Simulation summary

| compound | system | theory | result |
|---|---|---|---|
| the reactant complex of the gas-phase silylation Ru(CH2CHCH2)2(cod) + Si2H6 → Ru(CH2CHCH2)(SiH3)(cod) + SiH3CH2CHCH2 | singlet; cod: 1,5-cyclooctadiene | ωB97X-D3(BJ) | Ru-C bond length (bond that breaks during the reaction) 2.21 angstrom; MBO of the Ru–C bond that breaks in the reaction 1.75; scissile Si–Si bond distance 2.79 angstrom; Mayer bond index of the scissile Si–Si bond 0.26; r(Ru–Si) for the bond made in the reaction 2.44 angstrom; Mayer bond order of the new Ru–Si bond made by the reaction 0.75 |
| product complex of the gas-phase protolysis Ru(EtCp)(dmpd) + HI → Ru(dmpd)I + EtCpH | singlet; EtCpH: 1-ethylcyclopentadiene, dmpd: 2,4-dimethylpentadienyl | ωB97X-D3(BJ) | Ru-C bond length (bond that breaks during the reaction) 2.14 angstrom; MBO of the Ru–C bond that breaks in the reaction 2.30; H-I bond length (bond that breaks during the reaction) 2.70 angstrom; MBO of the H–I bond that breaks in the reaction 0.00; r(Ru–I) for the bond made in the reaction 2.69 angstrom; Mayer bond order of the new Ru–I bond made by the reaction 0.87 |
| gas-phase reaction Ru(CH2CHCH2)2(cod) + AlCl3 → Ru(CH2CHCH2)Cl(cod) + Al(CH2CHCH2)Cl2 | cod: 1,5-cyclooctadiene | ωB97X-D3(BJ) | length of the reacting Ru–C bond in the first reactant 2.17 angstrom; Mayer bond order of the first reactant's reacting ruthenium–carbon bond 1.85; Hirshfeld stockholder charge of the first reactant's ruthenium atom 0.40 e; Al–Cl bond length (reacting bond, second reactant) 2.07 angstrom; Mayer bond order (MBO) of the reactive Al–Cl bond in the second reactant 1.27; Hirshfeld partial charge on the Al atom of the second reactant 0.54 e |
| transition state of the gas-phase reaction Ru(C2H5)Cp(CO)2 + SiF(OH)(OSiH3)2 → Ru(OSiF(OSiH3)2)Cp(CO)2 + C2H6 | singlet path, step 1 of 2; second reactant: a molecular model of a silanol beside a fluoride; surface modeled: silica | ωB97X-D3(BJ) | Ru-C bond length (bond that breaks during the reaction) 2.36 angstrom; MBO of the Ru–C bond that breaks in the reaction 0.52; H-O bond length (bond that breaks during the reaction) 1.49 angstrom; MBO of the H–O bond that breaks in the reaction 0.20; r(Ru–O) for the bond made in the reaction 3.03 angstrom; Mayer bond order of the new Ru–O bond made by the reaction 0.03 |
| transition state of the gas-phase protolysis Ru(C2H5)Cp(CO)2 + CH3CH2OH → Ru(CH3CH2O)(C2H5)(CO)2 + CpH | on the singlet surface | ωB97X-D3(BJ) | Ru···C separation in the bond undergoing cleavage 2.49 angstrom; Mayer bond index of the breaking Ru···C bond 0.70; H···O separation in the bond undergoing cleavage 1.39 angstrom; Mayer bond index of the breaking H···O bond 0.25; r_Ru–O (forming bond) 2.04 angstrom; Mayer bond index for the forming Ru-O bond 0.46 |